DFT results

LaZrSi(100) surface in P4/nmm, 4.3 Å slab by HSE06 → E_vac − EF 2.6 eV
Ti2CoNiPt4Al4 in Cm by r2SCAN+rVV10 (remark: doubtful: the average over energy may be far from the value at the Fermi level itself, and can even change the other way) → density of states within about 0.4 eV of the Fermi energy 0.649 states/eV per atom
ZnGeO3 in Pnma, (100) surface, 10.1 Å film by HSE06 → surface energy σ 1.0 J m-2
NbVIr6 in P-6m2 by r2SCAN+SOC → volume 14 Å3/atom
In3Ga2As3Sb2(100) surface in Imm2, 4.3 Å slab by SOGGA → ionization energy 4.7 eV
Hf2SeTe3 in Pm by r2SCAN+D3(BJ) → density of states within about 0.2 eV of the Fermi energy 0.105 states/eV per atom
Ba5S4Te in I4/m by r²SCAN → volume 35 Å3/atom
RbCuF3 in P4/mbm, neutral F vacancy (6-fold site), 30-atom cell by HSE12s → density of states within about 0.4 eV of the Fermi energy 0.254 states/eV per atom
Hf5TiRh4(101) surface in P4/mmm, 9.6 Å slab by PBEsol → density of states within about 0.2 eV of the Fermi energy 1.063 states/eV per atom
Na2CrO4 in I-42m by PET-OMat-S (machine-learned potential) → compression modulus 27 GPa
TaH2 in Fm-3m, (111) surface, 15.6 Å film by r2SCAN+SOC → E_vac − EF 4.0 eV
Sc2InF7 in Cmmm, neutral F interstitial, 30-atom cell, from the pure elements by HSE06 → ΔEf -1.8 eV